Task: estimate the transition-state theory on HSE06-D3(BJ)//r2SCAN+rVV10 result for tricarbonyl(trimethylenemethane)ruthenium adsorbed on a-SiO2 (F coverage: 4.1 nm⁻²) (1.45 nm² cell, gas at 10 Pa) (remark: not checked against measurements; one patch of a glass that a learned potential made; the slab has a lower form).
Answer: log10 of the equilibrium fractional coverage by the intact molecule, ignoring reactions (250 °C) -6.7